HSE06 gives K3ScP2 (Ibam, orthorhombic) a calculated minimum direct energy gap of 1.86 eV and a calculated fundamental gap including spin–orbit effects of 1.86 eV.
HSE06 predicts that TlCu2O2 (Imma, orthorhombic) has a calculated minimum direct energy gap of 2.42 eV and a calculated fundamental gap including spin–orbit effects of 2.06 eV.
HSE06 predicts that Cu3(TeO3)2F2 (C2/m) has a calculated minimum direct energy gap of 3.21 eV and a calculated fundamental gap including spin–orbit effects of 3.12 eV.
HSE06 gives Li3Sc2VO6 (P-1, triclinic) a calculated minimum direct energy gap of 3.00 eV.
r2SCAN gives Sm2ZrS5 (Pnma) (remark: 4f levels left out) a calculated minimum direct energy gap of 1.41 eV.
HSE06 predicts that NaCa2SbBr8 (P2/m, monoclinic) has a calculated minimum direct energy gap of 3.16 eV, a calculated fundamental gap including spin–orbit effects of 3.05 eV and a calculated SOC-corrected minimum direct gap of 3.05 eV.
HSE06 predicts that CoZr6Br15 (Im-3m) has a calculated minimum direct energy gap of 1.69 eV and a calculated fundamental gap including spin–orbit effects of 1.66 eV.
HSE06 predicts that Rb2Tl4O7 (P-31m, trigonal) has a calculated minimum direct energy gap of 1.19 eV, a calculated fundamental gap including spin–orbit effects of 1.11 eV and a calculated SOC-corrected minimum direct gap of 1.15 eV.
HSE06 gives Ce3CCl5 (C2/c) a calculated minimum direct energy gap of 3.29 eV.
r²SCAN+rVV10 gives C11H15BF2 (P-1, triclinic) a calculated minimum direct energy gap of 3.59 eV.
Experiment gives BaO (Fm-3m) a band gap of 3.9 eV. Experiment gives BaO (NaCl type, Fm-3m) a smallest direct gap of 3.98 eV (single crystal, 2 K, direct gap at X point). HSE06 predicts that barium monoxide (BaO) (Pm-3n, cubic) has a calculated minimum direct energy gap of 2.10 eV and a calculated fundamental gap including spin–orbit effects of 2.10 eV.
HSE06 gives Mn12O17F7 (P1, triclinic) a calculated minimum direct energy gap of 1.10 eV.
r²SCAN+rVV10 predicts that NaIn5Se8 (P-42m, tetragonal) has a calculated minimum direct energy gap of 1.17 eV.
HSE06 gives C16H10Br2F4N6O2 (P-1) a calculated minimum direct energy gap of 4.11 eV and a calculated fundamental gap including spin–orbit effects of 3.97 eV.
HSE06 predicts that (NH4)2In2B2P4O16(OH)2 (P-1) has a calculated minimum direct energy gap of 6.39 eV and a calculated fundamental gap including spin–orbit effects of 6.32 eV.
HSE06 gives MgThUO6 (P-31c, trigonal) a calculated minimum direct energy gap of 3.74 eV, a calculated fundamental gap including spin–orbit effects of 3.51 eV and a calculated SOC-corrected minimum direct gap of 3.51 eV.